{"compound": "clean MgO(100)", "system": "surface Mg atom (bonded to H and 5 O; 0.1 Å above the adsorbate-free surface's top heavy atom; one of 3 alike) beside reacted trisilylamine (rearranged), adsorbed at an areal density of 0.71/nm²", "method": "r2SCAN ΔSCF on r2SCAN+rVV10 geometries", "remark": "its lab check passed, but had no case like this; other products may be lower", "core-level Mg 2p3/2 binding-energy shift (relative to the substrate's own line) [eV]": 0.42, "initial-state part of the Mg 2p3/2 shift (relative to the substrate's own line) [eV]": 0.32, "final-state (screening) part of the Mg 2p3/2 shift (relative to the substrate's own line) [eV]": 0.10}